First-principles data

Crystal & Space group & System & Method & Remark & Ionisation energy [eV] \\
\hline
rhombohedral Bi$_{6}$IrO$_{12}$ & R-3, #148 & (11-20) facet & r2SCAN meta-GGA & - & 4.60 \\
Cs2(NO3)I & Pnma & (011) surface & r2SCAN meta-GGA & - & 5.72 \\
orthorhombic HgZn$_{3}$Te$_{4}$ & Pmn2$_{1}$, #31 & (010) facet & r2SCAN+rVV10 & - & 5.31 \\
tetragonal In$_{5}$AsP$_{4}$ & I-4, #82 & (210) facet & r2SCAN+rVV10 & - & 5.35 \\
orthorhombic MgBeSiO$_{4}$ & Pnma, #62 & (121) facet & r2SCAN meta-GGA & - & 6.68 \\
orthorhombic BaB$_{2}$Se$_{6}$ & Cmce, #64 & (001) facet & r2SCAN+rVV10 & - & 5.81 \\
orthorhombic AuSi$_{2}$AsP$_{2}$ & Cmc2$_{1}$, #36 & (110) facet & r2SCAN meta-GGA & - & 5.44 \\
monoclinic Na$_{2}$MgSiS$_{4}$ & Pc, #7 & (010) facet & r2SCAN+rVV10 & - & 5.75 \\
rhombohedral Hf$_{6}$WO$_{6}$N$_{6}$ & R-3, #148 & (31-42) facet & r2SCAN meta-GGA & - & 5.12 \\
Nd3Au3As4 & I-43d & (110) surface & r2SCAN meta-GGA & 4f levels left out & 4.79 \\
FeWO4 & P2/c & (11-1) surface & r2SCAN meta-GGA & - & 5.17 \\
InAlO3 & P63/mmc & (10-10) surface & r2SCAN meta-GGA & - & 5.75 \\
tetragonal Al$_{2}$SiO$_{5}$ & I4$_{1}$/amd, #141 & (001) facet & r2SCAN meta-GGA & - & 7.16 \\
orthorhombic Sb$_{2}$TeSe$_{2}$ & Pnma, #62 & (010) facet & r2SCAN+rVV10 & - & 5.17 \\
trigonal KCoMn$_{2}$O$_{6}$ & P-31m, #162 & (0001) facet & r2SCAN+U & - & 3.60 \\
triclinic RuW$_{2}$Te$_{4}$ & P-1, #2 & (001) facet & r2SCAN+rVV10 & - & 4.87 \\